We ran PET-OMAD-S (machine-learned potential) on a neutral Y monovacancy (site 2 of 3) in SnRh2Y5 in #69 (32-atom supercell, referenced to the pure elements) and found that its E_form is 2.28 eV.